Simulation summary

| Formula | Symmetry | System | measured | Theory | Result |
|---|---|---|---|---|---|
| FeB-type HfSi | Pnma | - | formation enthalpy -142 kJ/mol (298 K) | r2SCAN | formation energy -0.9 eV/atom |
| Ta2Sn2S7Se | P3m1, trigonal | at 1 GPa | - | v2-sregTM | density of states within about 0.4 eV of the Fermi level 0.330 states/eV per atom |
| In5Sn2 | C2/m, monoclinic | +1% uniaxial strain along [100] | - | r2SCAN | energy relative to the unstrained cell 0.353 meV/atom; uniaxial stress, positive in tension 0.505 GPa |
| SrIr3Ga2 | P6/mmm | +3.38% shear strain between [1-100] and [11-20] | - | PET-OMAD-S (machine-learned potential) | energy relative to the unstrained cell 4.733 meV/atom; shear stress 2.596 GPa |